{"formula": "mixed H/I-terminated Si(100)-(2×1), made from the one-H-per-dimer-atom surface by replacing 3.4 H per nm² with I", "case": "removal of one surface atom as SiI2(g), surface unit cell of 1.18 nm²", "xc": "rev-vdW-DF2//r2SCAN+rVV10", "remark": "not checked against measurements; an upper bound", "removal energy (at the easiest site found, with any ligands taken from the surface) [eV]": 5.68}